{"formula": "hexagonal CoGd5Tl3", "sg": "P6_3/mcm", "xc": "PBE+U", "net magnetization [μB per atom]": 4.1}
{"formula": "orthorhombic BFePt", "sg": "Fmmm", "case": "on the lattice of FeCoB", "xc": "DFT (PBE)", "net magnetization [μB per atom]": 0.6}
{"formula": "triclinic CoLi2O4Ti", "sg": "P-1", "xc": "r2SCAN meta-GGA", "net magnetization [μB per atom]": 0.4}
{"formula": "cubic CsFeLaO6Ta", "sg": "F-43m", "xc": "DFT (PBE)", "net magnetization [μB per atom]": 0.5}